| crystal | case | method | remark | O 1s binding energy shift in the initial-state approximation, relative to the O mean in the pristine film [eV] | initial-state ΔBE(O 1s) vs. the same atom without the defect [eV] |
|---|---|---|---|---|---|
| amorphous InGaZnO4 | O atom (bonded to 1 In, 1 Ga and 1 Zn; 2.82 Å from the defect) at interstitial H (charge -1; as a hydroxyl; nearest metals Zn at 2.4 Å, Ga at 2.5 Å, Ga at 2.5 Å, In at 2.7 Å and Zn at 3.2 Å) | DFT (r2SCAN) | not checked against measurements; a learned potential made the glass; metals trap two of the electrons, and in HSE06 such forms are almost never as stable as charge +1; includes a lasting rearrangement of the glass; without the cell's charged background, about 0.2 eV higher per unit of positive charge; with the core hole its sign may differ | -0.04 | -0.02 |